Computed values

We ran a mean-field microkinetic model on rev-vdW-DF2 (worse than guessing on published processes) on thermal ALD of RhSi on Si-terminated MnP-type RhSi(011) (b < a < c) using Rh(CH2CHCH2)3 followed by SiH4 and then H2 (doses: 10 Pa for 2 s then 100 Pa for 10 s then 100 Pa for 10 s, with 5 s purges) (remark: this model missed its lab check; depends on steps whose barriers are unknown; growth from the precursor alone may be false; the precursor already loosens a ligand as it lands; the model has no sink for the precursor's carbon, so any that stays limits growth; unlimited, CVD-like growth from an endless supply of gas, with solid C favoured) and found that its net growth per cycle (GPC) of Rh at 400 °C is 24 atoms/nm² and its net growth per cycle (GPC) of Si at 400 °C is 33 atoms/nm². We ran a mean-field microkinetic model on r²SCAN+rVV10//rev-vdW-DF2 (worse than guessing on published processes) on Rh deposition on Rh(111) by thermal ALD with sequential exposures to the amidinate Rh(Me-amd)(CO)2 and to (CH3)3CNH2 (doses: 10 Pa for 2 s then 100 Pa for 10 s, with 5 s purges, Me-amd: N,N'-dimethylacetamidinate) (remark: this model missed its lab check; the model has no sink for the precursor's carbon, so any that stays limits growth; the slab's lower magnetic state isn't used; unlimited, CVD-like growth from an endless supply of gas, with solid C favoured) and found that its net growth per cycle (GPC) of Rh at 400 °C is 3.3 atoms/nm².